Computed values

Calculations on CaO3 [Aea2, #41] with BEEF-vdW yield a hole eff. mass (directional harmonic avg.) of 2.131 m0.
Calculations on Ca2Au2Al [C2/c, #15] with HSE06 (remark: doubtful: it includes the strain energy of another functional's geometry) yield an E_f of -0.67 eV/atom.